Experiment gives AuSn (P63/mmc) a Poisson's ratio of 0.3 (δ, bulk specimen, resonance). At the LDA level, δ-AuSn (space group P6₃/mmc, No. 194) shows an elastic constant C13 of 74.19 GPa, an elastic constant C33 of 185.0 GPa, an elastic constant C44 of 33.20 GPa, a ν_H of 0.388, an aggregate compressional wave velocity V_P of 3.360 km s⁻¹ and a shear sound speed (polycrystalline) of 1.436 km s⁻¹.
According to GGA-PBEsol, Pd₂PtSc (space group P4/mmm, No. 123) has an elastic constant C13 of 150.7 GPa, an elastic constant C33 of 259.8 GPa, an elastic constant C44 of 109.9 GPa, a ν_H of 0.309, an aggregate compressional wave velocity V_P of 4.920 km s⁻¹ and a shear sound speed (polycrystalline) of 2.586 km s⁻¹.
At the rVV10+SOC level, Pb₂SrTe₃ (space group P3̄m1, No. 164) (on the lattice of SrSn2Te3) shows an elastic constant C13 of 35.73 GPa, an elastic constant C33 of 61.15 GPa, an elastic constant C44 of 38.13 GPa, a ν_H of 0.280, an aggregate compressional wave velocity V_P of 3.260 km s⁻¹ and a shear sound speed (polycrystalline) of 1.801 km s⁻¹.
At the r²SCAN level, CaVMnP2 (space group I-4m2) (remark: doubtful) shows an elastic constant C13 of 35.08 GPa, an elastic constant C33 of 69.65 GPa, an elastic constant C44 of 17.59 GPa, a highest spin magnetic moment among all atomic sites of 3.447 Bohr magnetons, an orbital moment of the most magnetic element of 0.017 Bohr magnetons and a ν_H of 0.287.
According to LDA, SnB₂O₃F₂ (space group P31m, No. 157) has an elastic constant C13 of 35.04 GPa, an elastic constant C33 of 117.3 GPa, an elastic constant C44 of 48.64 GPa, a ν_H of 0.213, an aggregate compressional wave velocity V_P of 6.202 km s⁻¹ and a shear sound speed (polycrystalline) of 3.746 km s⁻¹.
According to GGA-PBEsol, CuNi₂Al₄Co (space group P4mm, No. 99) has an elastic constant C13 of 138.3 GPa, an elastic constant C33 of 211.3 GPa, an elastic constant C44 of 126.0 GPa, a highest spin magnetic moment among all atomic sites of 0.479 Bohr magnetons, a ν_H of 0.295 and an aggregate compressional wave velocity V_P of 6.643 km s⁻¹.
At the GGA-PBEsol level, Ni₅Pt₃ (space group I4̄m2, No. 119) shows an elastic constant C13 of 195.6 GPa, an elastic constant C33 of 330.6 GPa, an elastic constant C44 of 130.5 GPa, a highest spin magnetic moment among all atomic sites of 0.770 Bohr magnetons, a ν_H of 0.322 and an aggregate compressional wave velocity V_P of 4.987 km s⁻¹.
At the N12 level, AuRhS2 (space group P63/mmc) shows an elastic constant C13 of 97.33 GPa, an elastic constant C33 of 319.7 GPa, an elastic constant C44 of 19.59 GPa, a ν_H of 0.363, an aggregate compressional wave velocity V_P of 4.474 km s⁻¹ and a shear sound speed (polycrystalline) of 2.075 km s⁻¹.
At the r²SCAN level, AgAuSc (space group I4mm, No. 107) shows an elastic constant C13 of 81.49 GPa, an elastic constant C33 of 202.6 GPa, an elastic constant C44 of 54.60 GPa and a ν_H of 0.320.
At the r²SCAN level, MnHf₂ (space group I4/mmm, No. 139) (on the lattice of Ta2Mn) shows an elastic constant C13 of 141.2 GPa, an elastic constant C33 of 319.0 GPa, an elastic constant C44 of 56.00 GPa, a ν_H of 0.343, an aggregate compressional wave velocity V_P of 4.518 km s⁻¹ and a shear sound speed (polycrystalline) of 2.208 km s⁻¹.
According to r²SCAN, HfAg₂MgSe₄ (space group I4̄, No. 82) has an elastic constant C13 of 45.00 GPa, an elastic constant C33 of 59.20 GPa, an elastic constant C44 of 13.31 GPa, a ν_H of 0.400, an aggregate compressional wave velocity V_P of 3.375 km s⁻¹ and a shear sound speed (polycrystalline) of 1.377 km s⁻¹.
At the r²SCAN level, MgGaFe₆ (space group P4/mmm, No. 123) shows an elastic constant C13 of 139.4 GPa, an elastic constant C33 of 164.1 GPa, an elastic constant C44 of 120.4 GPa, a highest spin magnetic moment among all atomic sites of 2.760 Bohr magnetons and a ν_H of 0.352.
According to r²SCAN, Sr2BiI (space group R-3m) has an elastic constant C13 of 13.84 GPa, an elastic constant C33 of 31.26 GPa, an elastic constant C44 of 13.52 GPa, a ν_H of 0.249, an aggregate compressional wave velocity V_P of 2.820 km s⁻¹ and a shear sound speed (polycrystalline) of 1.631 km s⁻¹.
At the GGA-PBEsol level, Fe₇Si (space group I4/mmm, No. 139) shows an elastic constant C13 of 172.4 GPa, an elastic constant C33 of 307.1 GPa, an elastic constant C44 of 155.3 GPa, a highest spin magnetic moment among all atomic sites of 2.246 Bohr magnetons, a magneto-crystalline anisotropy energy per atom (positive values indicate an easy axis) of 0.051 meV/atom and a magnetocrystalline anisotropy energy density (positive for an easy axis) of 0.762 MJ/m³.
At the r2SCAN+rVV10 level, BiInTlH (space group P3m1, No. 156) shows an elastic constant C13 of 18.95 GPa, an elastic constant C33 of 27.03 GPa, an elastic constant C44 of 21.76 GPa and a ν_H of 0.243.
According to r²SCAN, MgGeN2 (space group R-3m) has an elastic constant C13 of 53.04 GPa, an elastic constant C33 of 465.9 GPa, an elastic constant C44 of 139.1 GPa, a ν_H of 0.191, an aggregate compressional wave velocity V_P of 8.784 km s⁻¹ and a shear sound speed (polycrystalline) of 5.427 km s⁻¹.
At the GAM level, SrGeS₂ (space group P4/mmm, No. 123) shows an elastic constant C13 of 21.33 GPa, an elastic constant C33 of 106.6 GPa, an elastic constant C44 of 23.22 GPa, a ν_H of 0.240, an aggregate compressional wave velocity V_P of 4.987 km s⁻¹ and a shear sound speed (polycrystalline) of 2.917 km s⁻¹.
According to rVV10, NiCa₂O₃Br (space group P4/nmm, No. 129) has an elastic constant C13 of 30.38 GPa, an elastic constant C33 of 53.11 GPa, an elastic constant C44 of 24.23 GPa, a highest spin magnetic moment among all atomic sites of 0.688 Bohr magnetons and a ν_H of 0.258.
According to GGA-PBEsol, TaLiSe₃ (space group R3c, No. 161) has an elastic constant C13 of 37.92 GPa, an elastic constant C33 of 94.99 GPa, an elastic constant C44 of 14.69 GPa, a ν_H of 0.322, an aggregate compressional wave velocity V_P of 3.490 km s⁻¹ and a shear sound speed (polycrystalline) of 1.789 km s⁻¹.
According to r²SCAN, NiAs-type PtSb (space group P6₃/mmc, No. 194) has an elastic constant C13 of 99.25 GPa, an elastic constant C33 of 247.0 GPa, an elastic constant C44 of 25.57 GPa, a ν_H of 0.387, an aggregate compressional wave velocity V_P of 3.810 km s⁻¹ and a shear sound speed (polycrystalline) of 1.636 km s⁻¹.
According to GGA-PBEsol, Ga₂NiCo₂CuFe₂ (space group P4̄m2, No. 115) has an elastic constant C13 of 180.9 GPa, an elastic constant C33 of 237.9 GPa, an elastic constant C44 of 111.6 GPa, a highest spin magnetic moment among all atomic sites of 2.550 Bohr magnetons, a ν_H of 0.343 and an aggregate compressional wave velocity V_P of 5.555 km s⁻¹.
According to GGA-PBEsol, Zr2CdAl (space group P4/mmm) has an elastic constant C13 of 82.64 GPa, an elastic constant C33 of 137.7 GPa, an elastic constant C44 of 80.97 GPa, a ν_H of 0.310, an aggregate compressional wave velocity V_P of 4.876 km s⁻¹ and a shear sound speed (polycrystalline) of 2.556 km s⁻¹.
At the GGA-PBEsol level, PtNi₂Ti (space group P4/mmm, No. 123) shows an elastic constant C13 of 170.8 GPa, an elastic constant C33 of 343.1 GPa, an elastic constant C44 of 149.2 GPa, a ν_H of 0.280, an aggregate compressional wave velocity V_P of 5.723 km s⁻¹ and a shear sound speed (polycrystalline) of 3.163 km s⁻¹.
At the GGA-PBEsol level, CsCuSe (space group P63/mmc) (on the lattice of TlCuSe) shows an elastic constant C13 of 64.28 GPa, an elastic constant C33 of 103.7 GPa, an elastic constant C44 of 45.57 GPa, an aggregate compressional wave velocity V_P of 4.428 km s⁻¹, a shear sound speed (polycrystalline) of 2.296 km s⁻¹ and a Debye temperature Θ_D from the average sound velocity of 270.1 K.